Zn2SnSiO6 [R3], +3.6% biaxial strain in the (11-20) plane by r2SCAN => strain-induced change in total energy 27.97 meV/atom, mean in-plane stress σ∥ (positive = tensile) 12.02 GPa
rhombohedral MnPbO3 [R-3, No. 148] by r2SCAN => density 6.528 g/cc, average nearest-neighbor distance ⟨dNN⟩ 1.953 angstrom, unit cell dimension a 4.996 angstrom, cell parameter along the c axis 21.90 angstrom, average of the 6 shortest interatomic distances from the Pb site 2.778 angstrom